Simulation summary

compound & case & theory & remark & result \\
\hline
near-interfacial V_O in an amorphous HfO$_2$/Al$_2$O$_3$ bilayer, both layers amorphous & site with 1 Al and 2 Hf neighbors in amorphous HfO$_2$, 0.9 Å away from interface 1 & HSE06 & one site in one model; a metastable level; a nearby site is lower; a lower state of another sort isn't counted; this method missed its lab check & E(+1/0) − E$_V$, with E$_V$ of amorphous HfO$_2$ 3.15 eV; conduction band minimum of amorphous HfO$_2$ minus the (+1/0) charge transition level 2.40 eV; E(+1/0) − E$_V$, with E$_V$ of amorphous Al$_2$O$_3$ 3.31 eV; conduction band minimum of amorphous Al$_2$O$_3$ minus the (+1/0) charge transition level 2.13 eV \\
near-interface As dangling bond backed by Al, Ga and In (one each) in an Al$_2$O$_3$ on As-terminated In$_{0.5}$Ga$_{0.5}$As(001) stack & 1.1 Å into the In0.5Ga0.5As from interface 1, the upper As-terminated (001) face of In0.5Ga0.5As against Al2O3, total charge 0, reaction: As-H + H2O → As-OH + H2 & HSE06 & one path at one site in one model; an end point may not be fully relaxed; may include a change elsewhere in the stack; more than one step, with one saddle converged; not checked against measurements & TS energy vs. isolated neutral passivated site + H$_2$O(g) 2.02 eV \\